Computed values

BaMn2NAs (space group I4mm) | DFT-PBEsol (remark: without LO-TO splitting) | highest phonon wavenumber at q = 0 (without LO–TO splitting) 426 1/cm